DFT results

Crystal  Symmetry  Functional  Remark  Formation energy referenced to the Cmc21 phases of Mg₂GeO₄ and Zn₂GeO₄ [meV/atom]
MgZn₃Ge₂O₈  Cm  r2SCAN  doubtful: the cell and its end members may not have kept one structure  0.749
MgZnGeO₄  Cmc2₁  r2SCAN  doubtful: the cell and its end members may not have kept one structure  0.527
Mg₃ZnGe₂O₈  Cm  rigid-ion Morse (force field)  doubtful: the cell and its end members may not have kept one structure  4.846